{"compound": "Ga2TeSe2", "space_group": "Cc", "method": "HSE06", "calculated min. direct gap [eV]": 1.31}